First-principles data

PBEsol gives the Lomer edge dislocation in Al [Fm-3m] (Burgers vector 1/2⟨110⟩, line along ⟨110⟩, glide plane (001), core structure: compact, dipole array with cores 42 Å apart) (remark: not checked against measurements) a line energy (core and elastic parts) of 0.692 eV/Å and an excess volume per unit length of 6.8 Å³/Å.